Task: estimate the DFT (PBEsol) result for a (010)-oriented surface of TaVO₅ (P2₁/m, No. 11) (3.7 Å thick).
Answer: mean distance to the nearest neighbour 1.760 Å, distance between the film's outermost nuclei 2.199 Å and shortest distance between two atoms 1.618 Å

Task: estimate the DFT (PBE) result for a (101̄0)-oriented surface of K₂PtF₆ (P3̄m1, No. 164) (20.4 Å thick).
Answer: mean distance to the nearest neighbour 2.163 Å, distance between the film's outermost nuclei 18.65 Å and shortest distance between two atoms 1.953 Å

Task: estimate the PBE+D3(BJ) result for a two-dimensional (2D) nanosheet of NaLiNb₂Br₁₂ (Pc, No. 7) (number of layers: 2).
Answer: mean distance to the nearest neighbour 2.552 Å, height between the outermost atoms 19.70 Å and mean spacing of the layers 9.918 Å

Q: What does DFT (PBEsol) give for a (100)-oriented surface of ZrSe₂ (Pca2₁, No. 29) (10.0 Å thick)?
A: The mean distance to the nearest neighbour is 2.575 Å, the distance between the film's outermost nuclei is 8.872 Å and the shortest distance between two atoms is 2.450 Å.

Q: What does DFT (PBEsol) give for a (001)-oriented surface of CrB-type HfNi (6.0 Å thick)?
A: The mean distance to the nearest neighbour is 2.537 Å, the distance between the film's outermost nuclei is 3.845 Å and the shortest distance between two atoms is 2.527 Å.

Q: What does DFT (PBE) give for a (0001)-oriented surface of ilmenite-type LiTaO₃ (R3̄, No. 148) (4.8 Å thick)?
A: The mean distance to the nearest neighbour is 1.941 Å, the distance between the film's outermost nuclei is 3.135 Å and the shortest distance between two atoms is 1.937 Å.

Q: What does DFT (PBEsol) give for a (100)-oriented surface of LaFeSi (P4/nmm, No. 129) (8.1 Å thick) (remark: doubtful)?
A: The mean distance to the nearest neighbour is 2.431 Å, the distance between the film's outermost nuclei is 6.555 Å and the shortest distance between two atoms is 2.253 Å.

Task: estimate the DFT (PBE) result for a (001)-oriented surface of orthorhombic TiNiSi (7.0 Å thick).
Answer: mean distance to the nearest neighbour 2.395 Å, distance between the film's outermost nuclei 5.702 Å and shortest distance between two atoms 2.277 Å

Q: What does DFT (PBEsol) give for the (110) surface of CoGe (Pm-3m) (12.2 Å film)?
A: The mean distance to the nearest neighbour is 2.425 Å, the distance between the film's outermost nuclei is 10.48 Å and the shortest distance between two atoms is 2.339 Å.

Q: What does DFT (PBE) give for a (112̄0)-oriented surface of BiSb (R3m, No. 160) (6.7 Å thick)?
A: The mean distance to the nearest neighbour is 2.881 Å, the distance between the film's outermost nuclei is 4.222 Å and the shortest distance between two atoms is 2.778 Å.

Q: What does DFT (PBE) give for a (010)-oriented surface of WMo (Cmmm, No. 65) (6.8 Å thick)?
A: The mean distance to the nearest neighbour is 2.688 Å, the distance between the film's outermost nuclei is 4.343 Å and the shortest distance between two atoms is 2.688 Å.

Q: What does DFT (PBEsol) give for a two-dimensional (2D) nanosheet of TaMoSe₄?
A: The mean distance to the nearest neighbour is 2.542 Å, the height between the outermost atoms is 3.340 Å, the lattice constant a is 3.352 Å, the lattice constant b is 5.812 Å and the mean distance from Se to its 3 nearest neighbours is 2.552 Å.

Task: estimate the DFT (PBEsol) result for a (010)-oriented surface of Sc₂GaN₃ (Immm, No. 71) (4.5 Å thick).
Answer: mean distance to the nearest neighbour 2.119 Å, distance between the film's outermost nuclei 2.532 Å and shortest distance between two atoms 2.087 Å

Task: estimate the DFT (PBE) result for a (010)-oriented surface of GdScSi₂ (Amm2, No. 38) (6.3 Å thick).
Answer: mean distance to the nearest neighbour 2.632 Å, distance between the film's outermost nuclei 4.229 Å and shortest distance between two atoms 2.386 Å

Task: estimate the DFT (PBE) result for the (001) surface of CrB-type VB (Cmcm) (7.4 Å film).
Answer: mean distance to the nearest neighbour 1.972 Å, distance between the film's outermost nuclei 5.834 Å and shortest distance between two atoms 1.740 Å

Task: estimate the DFT-LDA result for a (010)-oriented surface of HfTiN₂ (C2/m, No. 12) (7.7 Å thick).
Answer: mean distance to the nearest neighbour 2.047 Å, distance between the film's outermost nuclei 6.147 Å and shortest distance between two atoms 1.952 Å

Task: estimate the DFT (PBEsol) result for a (010)-oriented surface of ZrTiN₂ (C2/m, No. 12) (14.0 Å thick).
Answer: mean distance to the nearest neighbour 2.095 Å, distance between the film's outermost nuclei 12.34 Å and shortest distance between two atoms 1.969 Å

Q: What does DFT (PBE) give for the (100) surface of GaSn (I-4m2) (16.6 Å film)?
A: The mean distance to the nearest neighbour is 2.932 Å, the distance between the film's outermost nuclei is 14.53 Å and the shortest distance between two atoms is 2.901 Å.

Q: What does DFT (PBE) give for a (101̄0)-oriented surface of PtZnSn₂ (P3̄m1, No. 164) (15.2 Å thick)?
A: The mean distance to the nearest neighbour is 2.676 Å, the distance between the film's outermost nuclei is 13.54 Å and the shortest distance between two atoms is 2.599 Å.

Q: What does DFT (PBEsol) give for a (001)-oriented surface of HfMoSi (Pnma, No. 62) (8.1 Å thick)?
A: The mean distance to the nearest neighbour is 2.564 Å, the distance between the film's outermost nuclei is 6.454 Å and the shortest distance between two atoms is 2.481 Å.

Q: What does DFT (PBEsol) give for a (010)-oriented surface of Ge₂STe (Cm, No. 8) (17.9 Å thick)?
A: The mean distance to the nearest neighbour is 2.542 Å, the distance between the film's outermost nuclei is 16.20 Å and the shortest distance between two atoms is 2.365 Å.

Task: estimate the DFT (PBEsol) result for the (001) surface of SrZnO2 (Pnma) (5.6 Å film).
Answer: mean distance to the nearest neighbour 2.004 Å, distance between the film's outermost nuclei 4.511 Å and shortest distance between two atoms 1.862 Å

Q: What does DFT (PBE) give for a (110)-oriented surface of Ti₂GaAl (Pmmm, No. 47) (9.3 Å thick)?
A: The mean distance to the nearest neighbour is 2.778 Å, the distance between the film's outermost nuclei is 7.169 Å and the shortest distance between two atoms is 2.758 Å.

Q: What does r2SCAN meta-GGA give for a (010)-oriented surface of ZnAsS (Pnma, No. 62) (5.5 Å thick)?
A: The mean distance to the nearest neighbour is 2.334 Å, the distance between the film's outermost nuclei is 4.106 Å and the shortest distance between two atoms is 2.282 Å.

Q: What does DFT (PBEsol) give for a (112̄0)-oriented surface of TiCrCN (R3m, No. 160) (5.9 Å thick) (remark: not the ground state)?
A: The mean distance to the nearest neighbour is 1.877 Å, the distance between the film's outermost nuclei is 4.498 Å and the shortest distance between two atoms is 1.817 Å.

Task: estimate the DFT (PBEsol) result for a (110)-oriented surface of FeCoO₂ (P4/mmm, No. 123) (6.3 Å thick) (remark: not the ground state).
Answer: mean distance to the nearest neighbour 2.065 Å, distance between the film's outermost nuclei 4.338 Å and shortest distance between two atoms 2.024 Å

Q: What does DFT (PBE) give for a (100)-oriented film of NiSi (about 8 Å thick, with aluminum in place of the outermost silicon)?
A: The mean distance to the nearest neighbour is 2.303 Å, the height between the outermost atoms is 7.014 Å and the distance from a replaced site to the nearest atom of the rest of the film is 2.363 Å.

Q: What does DFT (PBEsol) give for the (010) surface of Mg3ZnO4 (C2/m) (4.5 Å film)?
A: The mean distance to the nearest neighbour is 2.029 Å, the distance between the film's outermost nuclei is 2.939 Å and the shortest distance between two atoms is 1.981 Å.

Task: estimate the DFT (PBEsol) result for a (112̄0)-oriented surface of B₂NP (R3m, No. 160) (10.1 Å thick).
Answer: mean distance to the nearest neighbour 1.639 Å, distance between the film's outermost nuclei 9.512 Å and shortest distance between two atoms 1.479 Å

Q: What does r2SCAN meta-GGA give for a (010)-oriented surface of Ti₂NbCN₂ (Imm2, No. 44) (6.4 Å thick)?
A: The mean distance to the nearest neighbour is 2.082 Å, the distance between the film's outermost nuclei is 4.494 Å and the shortest distance between two atoms is 2.008 Å.

Task: estimate the DFT (PBE) result for a (112̄0)-oriented surface of BaHgO₂ (R3̄m, No. 166) (4.2 Å thick).
Answer: mean distance to the nearest neighbour 2.106 Å, distance between the film's outermost nuclei 1.886 Å and shortest distance between two atoms 1.965 Å

Task: estimate the r2SCAN meta-GGA result for a (010)-oriented surface of PtPd₅Si₃ (Amm2, No. 38) (5.6 Å thick).
Answer: mean distance to the nearest neighbour 2.377 Å, distance between the film's outermost nuclei 4.133 Å and shortest distance between two atoms 2.355 Å